Calculated properties

Compound & Space group & System & Method & Remark & Result \\
\hline
amorphous Si2N2O (NH2: 1.7 nm⁻², OH: 3.4 nm⁻², NH: 3.4 nm⁻²) & - & C atom (in C5HF6O2, which has no bond to the surface; bonded to 3 F and C; one of 2 alike) of reacted hexafluoroacetylacetone (enol) (split into C5HF6O2 (with no bond to the surface) and H (on N)), θ = 0.85 nm⁻² & r²SCAN ΔSCF on r²SCAN+rVV10 geometries & not checked against measurements; one small patch, and a learned potential made the glass; the surface is metastable, as it has a lower form; other products may be lower & carbon 1s core-level shift relative to C bonded to 3 F and C in hexafluoroacetylacetone vapour, averaged over 2 such atoms -2.41 eV; initial-state part of the C 1s shift (relative to C bonded to 3 F and C in gaseous Hhfac, a mean over 2 such atoms) -1.46 eV; final-state (screening) part of the C 1s shift (relative to C bonded to 3 F and C in gaseous Hhfac, a mean over 2 such atoms) -0.95 eV \\
V2N & P-31m & Re migration by the vacancy mechanism, on V's site, paired with a vacancy of V & r²SCAN & - & net Bader charge of the Re atom in the transition state 0.09 e; μ(Re) at the transition state 0 Bohr magnetons; relaxation volume at the saddle point 1.4 Å^3; shortest Re-N interatomic distance at the saddle point 1.98 Å; shortest Re-V interatomic distance at the saddle point 2.32 Å \\
Ni on Mo's site beside a vacancy of S in free-standing monolayer 2H-MoS2 & - & - & rev-vdW-DF2 & not checked against measurements & pairing energy (neutral defects, > 0 is attractive) 1.92 eV \\
diamond cubic Si & Fd-3m & Pt on Si's site next to interstitial O, in its lowest form at each charge & r²SCAN & - & relaxation volume in charge state -1 with the Fermi level at the valence band maximum 10.2 Å^3; relaxation volume at charge -1, Fermi level at the bottom of the conduction band 13.0 Å^3; lowest (most negative or least positive) strain derivative of the formation energy among defect orientations, (001) biaxial tension, charge state -1, Fermi level at the valence band maximum -124 meV/%; (dE_f/dε_∥)_max over orientations, (001) biaxial strain, tension positive, q = -1, E_F = E_VBM 14 meV/%; strain sensitivity of the defect formation energy under [110] uniaxial tensile stress, signed minimum over orientations (q = -1, Fermi level at VBM) -138 meV/%; upper limit over orientations of the formation energy vs. tensile strain slope, uniaxial stress along [110], charge -1, Fermi energy at the valence band edge 22 meV/% \\
monoclinic hafnia & P21/c, no. 14 & N-N pair (NO–NO), 3-fold Hf-coordinated O site (mean distance 2.08 Å) and 3-fold Hf-coordinated O site (mean distance 2.08 Å), total magnetic moment 1 μB for q = +3 and 2 μB for q = +2, metastable configuration for q = +3 & HISS & it has rearranged away from the named sites; the spin is unsure; such values missed their lab check & full width at half maximum of the emission band at 0 K for electron capture at charge +3 0.61 eV \\
SiCl4(ad) → SiCl3(ad) + Cl(ad) on Ni/Si-terminated NiSi(111) precovered with 7.8 × 10¹⁴ Ni atoms/cm² & - & slab area 1.16 × 10⁻¹⁴ cm² per cell & r²SCAN+rVV10//rev-vdW-DF2 & the same calculation in rev-vdW-DF2 missed its lab check on clean surfaces' barriers; DFT didn't follow the whole path; it binds differently on the clean surface & ΔΔE_TS (covered − clean, each vs. gas phase) -1.18 eV \\
the reaction H2* → 2 H* on Mo(321) precovered with 6.3 I per nm² & - & 1.11 nm² cell & harmonic transition-state theory on r²SCAN+rVV10//rev-vdW-DF2 & the same calculation in rev-vdW-DF2 missed its lab check on clean surfaces' barriers; getting through the layer probably has a higher barrier; the saddle is mainly another motion than the bond's breaking & log10 of the reverse rate coefficient in s⁻¹ per surface site at 300 °C, for unit coverages of the reacting species 1.6; log₁₀ of the reaction probability per gas-surface collision at 300 °C, without blocking by the layer -1.3 \\
amorphous mixed oxide of indium, gallium and zinc in the atomic proportions 5:1:3 & - & Ga atom (bonded to 5 O; 3.63 Å from the defect) at interstitial H (charge +1; as a hydroxyl; nearest metals Zn at 2.3 Å, Zn at 2.4 Å, Zn at 2.6 Å, In at 2.8 Å and Zn at 3.0 Å) & r²SCAN & not checked against measurements; a learned potential made the glass; without the cell's charged background, about 0.2 eV higher per unit of positive charge; with the core hole its sign may differ & initial-state Ga 1s core-level shift (CLS) from the mean Ga binding energy in the defect-free film -0.30 eV; ΔE_B(Ga 1s, initial state) with respect to the same site in the defect-free cell -0.03 eV \\
second transition state in the aqueous cleavage of the Si-O bond of SiF3-OAl(OH)2(H2O) (a cluster model of a silicate of Al) by HF2⁻ & - & 3 further explicit waters, etchant at 1 mol/L, associative path; at this point: 2 H transfers & B3LYP-D4/C-PCM & - & internuclear distance of the scissile Si–O bond to the leaving group 1.682 Å; magnitude of the imaginary vibrational frequency 242 1/cm \\
Mg3CdTe4 & P-43m, no. 215 & Bi incorporated on the Cd sublattice (BiCd), ordered phase of the alloy & r²SCAN+rVV10 with HSE06 band edges & - & zero-phonon transition energy for hole capture by the q = 0 defect 1.84 eV; relaxation energy for hole capture in charge state 0 0.78 eV; average phonon energy for hole capture in charge state 0 13 meV; Huang–Rhys factor S (lower bound, hole capture, q = 0) 59.8; classical barrier height E_b for nonradiative h⁺ capture at q = 0 0.37 eV; emission linewidth at room temperature for hole capture by the 0 charge state 0.48 eV \\
bare α-Al2O3(1-102) & - & Cl atom (bonded to Al of the surface; accepting an H bond from O) of reacted HCl (split into Cl (on Al) and H (on O)), coverage 0.82 per nm² & r²SCAN ΔSCF on r²SCAN+rVV10 geometries & not checked against measurements; other products may be lower & Cl 2p3/2 core-electron binding energy shift (ΔCEBE) relative to Cl bound to H in an isolated HCl molecule -3.78 eV; initial-state contribution to the chlorine 2p3/2 chemical shift from chlorine bonded to hydrogen in HCl vapour -1.73 eV; screening contribution to the Cl 2p3/2 binding energy shift with respect to Cl bound to H in gaseous HCl -2.05 eV \\
tetragonal SrTiO3 & I4/mcm & Hg on Ti's site, net spin 1 μB at charge -1 and 0 μB at charge -2 & r²SCAN & one charge is never the lowest (negative U); depends on the cell's size; may include a distortion of the host itself; such values missed their lab check & reorganisation energy λ for q = -1, starting at the q = -2 equilibrium geometry 0.74 eV; Huang–Rhys factor in charge state -1, starting from the geometry of charge state -2 33; effective harmonic phonon energy of the q = -1 potential energy curve in the -1/-2 configuration coordinate diagram 14 meV; reorganisation energy λ for q = -2, starting at the q = -1 equilibrium geometry 0.90 eV; Huang–Rhys factor in charge state -2, starting from the geometry of charge state -1 41; effective harmonic phonon energy of the q = -2 potential energy curve in the -1/-2 configuration coordinate diagram 16 meV \\
AlH3(N(CH3)3) adsorbed on Al-terminated θ-CuAl2(001) precovered with 1.1 iPr-amd per nm² & - & 1.83 nm² cell, iPr-amd: N,N'-diisopropylacetamidinate & RPBE//rev-vdW-DF2 & the same calculation in rev-vdW-DF2 missed its lab check on clean surfaces & surface binding energy of the adsorbate, E_b (negative if bound) -0.42 eV \\
gaseous BMe(dmp) & - & name: (3-dimethylaminopropyl)(methyl)boron & ωB97M-V//ωB97X-D3(BJ) & not checked against measurements & adiabatic ionisation potential (AIP) 3.99 eV \\
AlH3* + CuCl* → AlH3Cl* + Cu* over Al/Cu-terminated η2-CuAl(001), axes labelled so that b < c < a & - & - & RPBE//rev-vdW-DF2 & a lower path, on which other bonds change too, may exist & E_TS − E_IS, with the reactants adsorbed separately as the initial state 0.79 eV \\
amorphous Si3N4 with 4.3 NH2 and 4.3 NH per nm² & - & band of the Si-N stretch of NH bonded to Hf and Si (one mode per cell) at the reacting site after the step N-H* + Hf(NMe2)4 → N-Hf(NMe2)3* + HNMe2, 1.2 nm² cell & GGA-PBEsol & not checked against measurements; one small patch, and a learned potential made the glass; the product may have lower forms; rough, from few k-points & infrared intensity per cell, sum of the two in-plane polarizations 240 km/mol \\
a-Ga-Zn-O (cation ratio Ga:Zn = 1:1) & - & mean spectrum of 8 random O atoms, quenched, defect-free, sample ID 4, 1 eV broadening applied, energy calibrant: measured ZnO peak & r²SCAN with a full core hole & not checked against measurements; a learned potential made the glass & O K-edge XAS cross section at the maximum of the sole peak 1.04 Mb \\
a free-standing (101) film of 6 cation layers cut from tetragonal (P42/nmc) ZrO2 & - & indexed on a 3.6 × 3.6 × 5.2 Å cell, bare, doped with 1 Nb for Zr and 1 N for O per 45 Å² cell, dopants in the outermost cation layer & r²SCAN on r²SCAN+rVV10 geometries & the same calculation in r2SCAN+rVV10 missed its lab check & E_seg (vs. film center, < 0 favorable) -0.257 eV per Nb \\
gaseous InH2(NHMe) & - & name: dihydrido(methylamido)indium & binary-encounter-Bethe (BEB) theory on G0W0 levels//ωB97X-D3(BJ) & not checked against measurements & electron energy at the ionization cross section maximum 74 eV \\
wurtzite aluminum nitride & P63mc, no. 186 & Ti-Y pair (TiAl–YAl), charge -1, spin 1, about Cs symmetry, nucleus: Al with 4 N at 1.81 to 1.92 Å, 3.32 Å from the atom with the most spin, mean of 2 alike & HSE & the sign means little, as η is near 1 & ²⁷Al nuclear quadrupole coupling constant (NQCC) 5.93 MHz; quadrupolar asymmetry parameter η_Q 0.97 \\
N dangling bond (backed by two Si) near the interface of Si3N4 on GaN(1-100) & - & 3.4 Å into the amorphous Si3N4 from interface 2, total charge 0, reaction: N• + H2 → N-H + H & HISS & one path at one site in one model; the released atom ends up bonded, not free; more than one step, with one saddle converged; not checked against measurements & transition-state energy relative to the isolated neutral dangling bond and gas-phase H2 0.66 eV \\
the gas-phase ion-pair formation e⁻ + Y(OH)(OEt)2 → Y(OEt)2⁺ + OH⁻ + e⁻ & - & - & r²SCAN-D4//ωB97X-D3(BJ) & not checked against measurements & E_th (thermochemical, 0 K) 8.82 eV \\
(0001) face of alpha-quartz SiO2 bearing 9.7 geminal silanols per square nanometer & - & etch step (*O)2SiCl2 + HCl(g) + H2O(g) → (*O)SiCl3 + *OH + H2O(g) (HCl breaking the Si-O back bond, with H2O as the proton's relay), simulation box with 1.44 nm² in-plane area & r²SCAN+rVV10 & not checked against measurements & ΣE(isolated products) − ΣE(isolated reactants) 0.15 eV; E(adsorbed products) − E(separated reactants) -0.12 eV; desorption energy of the gas-phase product 0.27 eV \\
wurtzite gallium nitride & - & In-H pair (In_Ga–H_i), charge -1, atom: N with 3 Ga at 1.89 to 1.95 Å and 1 In at 2.14 Å, 2.1 Å from the defect & r²SCAN & - & ground-state q_Bader(N) -1.61 e; N Bader charge variation ΔQ with respect to the perfect lattice 0.00 e \\
HfS2-supported PtSSe layer (S-Pt-Se upward) in AbC BaC registry & - & sites labeled bottom to top, uppercase for anions and lowercase for cations, strained to the same lattice parameter & HSE06 on r²SCAN+rVV10 geometries & not checked against measurements & theoretical band-gap energy 1.65 eV \\
Ga3AlP4 & P-43m, no. 215 & interstitial Mg (Mg_i), ordered phase of the alloy & DD-RSH-CAM & a lower state may be missing; this method missed its lab check & transition level (2+/0) above E_v 1.90 eV; transition level (2+/0) below E_c 0.48 eV \\
cleavage of the Sc–O bond by aqueous OH⁻ in the ScCl2(H2O)-OSc(OH)2(H2O) cluster model of Sc2O3 & - & 3 extra explicit H2O, [etchant] = 1 M, hydrolysis pathway & ωB97M-V/SMD//B3LYP-D4 & this method missed its lab check; includes the metal's uptake of water; the metal may hold too few waters; forms with a further bridge, which can be much lower, were left out & Gibbs free energy of the reactant complex relative to the separated reactants at 25 °C -141.5 kJ mol⁻¹; ΔG(separated reactants → TS) at 25 °C for Sc–O rupture -87.3 kJ mol⁻¹; Gibbs free energy of the product complex relative to the separated reactants at 25 °C -102.7 kJ mol⁻¹ \\
fluorinated m-ZrO2(-111) with 18.0 F/nm² & - & reaction Zr(acnac)3* + F* → Zr vacancy + ZrF(acnac)3(g) (acnac = 4-iminopent-2-en-2-olate) at a top Zr atom (originally bonded to 6 F; already out on the surface, 6.4 Å from its lattice site), 1.33 nm² cell of a rebuilt version of the surface & HSE06-D3(BJ)//r²SCAN+rVV10 & not checked against measurements; crowded by its periodic images; includes a rearrangement of the surface; the last uptake includes an O atom's return to its site; the surface has many rebuilt forms, and lower ones may exist; the surface is metastable, as it has a lower form & energy to desorb the etch product 4.10 eV \\
rhodium silicide & Pnma, no. 62 & free-standing (010) slab, 0.46 nm thick,, number of atomic layers: 3, T: 300 K, transport axis: [001] & r²SCAN & not checked against measurements; magnetic here, unlike the bulk, perhaps spuriously; functionals differ widely on its moments & ballistic Landauer conductance per width 3.05 G₀/nm; G_ballistic/A 0.509 ×10¹⁵ S/m²; specific ballistic conductance (G/A) divided by its bulk value 2.13; electrical conductivity normalized to the bulk value for the same constant relaxation time 2.42; percentage of ballistic conductance carried by majority-spin electrons 48 % \\
a-In-Ga-O (cation ratio In:Ga = 1:2) & - & Ga atom (neighbours O at 1.85, 1.93, 1.97 and 1.98 Å; nearest metal Ga at 2.68 Å; 2.09 Å from the defect) at an O vacancy holding one H (charge 0; as H on metal; the missing O was bonded to 4 Ga; nearest metals Ga at 1.7 Å, Ga at 2.0 Å, Ga at 2.1 Å, Ga at 2.1 Å and Ga at 3.3 Å) & r²SCAN & not checked against measurements; a learned potential made the glass; this method's Ga and In couplings were 30 to 70% too small in two measured radicals; the isotropic part lacks core polarization; this form is never the stable one in HSE06 & isotropic component of the ⁶⁹Ga hyperfine coupling tensor 779 MHz; ⁶⁹Ga hyperfine tensor eigenvalue closest to zero 734 MHz; ⁶⁹Ga hyperfine coupling A_yy (intermediate-magnitude principal value) 738 MHz; ⁶⁹Ga hyperfine principal value (largest in magnitude) 865 MHz \\
gallium arsenide & F-43m, no. 216 & boron on the gallium sublattice at the Ga-core Lomer dislocation, Burgers vector 1/2⟨110⟩, line along ⟨110⟩, glide plane (001), core structure: 5/7 ring, one defect per 16.0 Å of line & HSE06 on r²SCAN geometries & not checked against measurements; the crystal between the cell's cores is strongly sheared & most stable charge state at the dislocation core with the Fermi level 47% of the way up the gap 0.00 e; most stable charge state in the bulk with the Fermi level 47% of the way up the gap 0.00 e \\
the reactant complex of the gas-phase protolysis ZrF4 + H2O2 → Zr(OOH)F3 + HF & - & singlet & ωB97M-V//ωB97X-D3(BJ) & not checked against measurements & enthalpy change from the free reactants at 298 K -67.9 kJ mol⁻¹ \\